Computed values

With LAK on r2SCAN geometries, we obtain for an O atom (neighbours In at 2.17 Å (which has 6 O), In at 2.18 Å (6 O), In at 2.20 Å (5 O), In at 2.24 Å (4 O); 3.14 Å from the defect) at an O vacancy holding one H (charge -1; as H on metal; the missing O was bonded to 4 In; nearest metals In at 2.1 Å, In at 2.3 Å, In at 2.3 Å, In at 2.6 Å and Ga at 3.1 Å) in indium gallium oxide (amorphous, 1 In per 1 Ga) (remark: such values missed their lab check; a learned potential made the glass; it may ionize in a larger cell; metals trap two of the electrons, and in HSE06 such forms are almost never as stable as charge +1) an oxygen-17 quadrupolar coupling C_Q of -1.40 MHz and an electric field gradient asymmetry parameter of 0.75. Calculations on Zn on Si's site next to interstitial Fe in diamond cubic Si (space group Fd-3m) (charge -1, spin 3/2, about C3v symmetry, nucleus: Zn with 4 Si at 2.29 to 2.42 Å and 1 Fe at 2.46 Å, part of the defect, 2.46 Å from the atom with the most spin) with DD-PBE0 on HSE06 geometries (remark: the isotropic part lacks core polarization) yield an a_iso(⁶⁷Zn) of -2.17 MHz and a ⁶⁷Zn anisotropic hyperfine constant b (A∥ = a + 2b) of -0.61 MHz. With ωB97M-V//ωB97X-D3(BJ), we obtain for gas-phase bond cleavage in GaH(NH2)⁻ yielding Ga(NH2) + H⁻ (remark: not checked against measurements) an energy change on dissociation at 0 K of 1.70 eV. Calculations on gaseous SiOBr (name: bromooxosilicon) with ωB97X-D3(BJ) yield a Si-O internuclear distance of 1.519 angstrom, a Si-Br internuclear distance of 2.214 angstrom and a Br–Si–O interatomic angle of 125 deg. Calculations on the gas-phase MoF6 + Al(CH3)2Cl ligand-exchange product complex before dissociation into MoClF5 and Al(CH3)2F (total electron spin 0) with r2SCAN-D4//ωB97X-D3(BJ) (remark: not checked against measurements) yield a H(298 K) − ΣH(free reactants, 298 K) of -58.8 kJ/mol. Calculations on an O atom (bonded to 2 In and 2 Zn; 2.36 Å from the defect) at interstitial H (charge -1; as H on metal; nearest metals In at 1.8 Å, In at 1.9 Å, Zn at 2.2 Å, Zn at 2.9 Å and Zn at 3.2 Å) in amorphous InGaZnO_x (In/Ga/Zn molar ratio 1/1/2) with DFT (r2SCAN) (remark: such values missed their lab check; a learned potential made the glass; usually not the lowest form at this charge; includes a lasting rearrangement of the glass) yield an oxygen-17 quadrupolar coupling C_Q of 2.48 MHz and an electric field gradient asymmetry parameter of 0.79. Calculations on the gas-phase reaction GeMe(OMe)3 → Ge(OMe)3 + Me with ωB97M-V//PBE0-D3(BJ) in PySCF yield a reaction enthalpy for bond cleavage at 298 K of 346.2 kJ/mol. Calculations on the aqueous cleavage of the In-As bond of In(OH)2(H2O)-AsH2 (a cluster model of InAs) by HCl (3 further explicit waters, etchant at 1 mol/L, its parts already together, a path on which the metal first binds the new group) with LC-ωPBE-D3(BJ)/SMD//B3LYP-D4 (remark: this method missed its lab check; the change with temperature is unreliable; the metal has fewer neighbors than in many solids, so may react far more easily than its film; the metal may hold too few waters; ωB97M-V's barriers on metals are below measured ones) yield a lg(k/s⁻¹) per bond from Eyring theory at 80 °C and c(preassociated etchant) = 1 mol/L of -0.1. With DFT (r2SCAN), we obtain for an H atom (of a hydroxyl; nearest O at 0.975 and 2.08 Å; its O has Zn at 2.00 Å (which has 5 O), Ga at 2.05 Å (6 O), In at 2.25 Å (6 O)) at interstitial H (charge -1; as a hydroxyl; nearest metals Zn at 2.5 Å, Ga at 2.8 Å, In at 2.9 Å, Zn at 3.0 Å and Ga at 3.1 Å) in amorphous InGaZnO4 (cooled at 270 K/ps) (remark: such values missed their lab check, which had only other elements; a learned potential made the glass; metals trap two of the electrons, and in HSE06 such forms are almost never as stable as charge +1; includes a lasting rearrangement of the glass) a ²H quadrupole coupling constant C_Q of 0.267 MHz and an electric field gradient asymmetry parameter of 0.00. Calculations on the gas-phase dissociation AlCl(PH3) → AlCl + PH3 with r2SCAN-D4//ωB97X-D3(BJ) (remark: not checked against measurements) yield a 0 K bond dissociation energy of 0.13 eV. With r2SCAN+rVV10, we obtain for the reaction HF(g) → HF(surface, split or whole) on rearranged form of fluorinated wurtzite ZnO(10-10), with F, after adsorbing 1.5 HF per nm² (1.34 nm² cell) (remark: not checked against measurements; a rebuilt layer, which a real surface needn't reach) an avg. reaction energy, zero to current coverage of -1.49 eV and an incremental reaction energy, averaged from 0.7 per nm² up to this coverage of -1.40 eV. With ωB97X-D3(BJ), we obtain for gaseous W(O)H⁺ (triplet, cation of: hydridooxotungsten) a W-O internuclear distance of 1.631 angstrom, a W-H internuclear distance of 1.681 angstrom and a H–W–O interatomic angle of 97 deg. With RPBE on r2SCAN geometries, we obtain for vacancy-mediated migration of Co in MoC (space group P-6m2, hexagonal) (replacing carbon, paired with a vacancy on the C sublattice, rich limits from elemental solids or vacancy formation energy falling to zero, secondary compounds ignored) (remark: the same calculation in r2SCAN missed its lab check; diffusion in real samples may be far faster) an activation energy of diffusion with equilibrium vacancies, Mo-rich of 3.09 eV and an activation energy of diffusion with equilibrium vacancies, C-rich of 3.46 eV. With DFT (r2SCAN), we obtain for H_i near the a-HfO2/a-InGa3Zn2O8 interface (distance to interface 2 = 1.2 Å, in a-InGa3Zn2O8, CN(O) = 1 at q = +1, CN(Zn) = 2 at q = -1, E_F - E_VBM(a-InGa3Zn2O8) = 0, μ referenced to H2 molecules) (remark: one site in one model; not checked against measurements) a defect formation energy E_f for q = +1 of -2.26 eV. With r2SCAN+rVV10, we obtain for HfO2 (polar orthorhombic, No. 29) doped with V on 12.5% of cation sites and N on 6.25% of anion sites (zero external stress, single Hf28V4O60N4 SQS cell, concerted ferroelectric switching via tetragonal geometry) (remark: not checked against measurements; the tetragonal structure is distorted) a polarization switching barrier of 83.4 meV per formula unit, a total energy change on polarization reversal with the dopant configuration frozen of 35.0 meV per formula unit and a spontaneous polarisation along c, taken as half the switched charge of 39.2 μC/cm². Calculations on single Mg atom on freestanding 1T-SnS2 monolayer with two S vacancies at nearest sites on opposite faces with HSE06+rVV10 on r2SCAN+rVV10 geometries (remark: not checked against measurements; may not be converged; a trap on the path costs more to leave) yield an activation energy for penetration of the sheet from the site where it lands of 1.54 eV.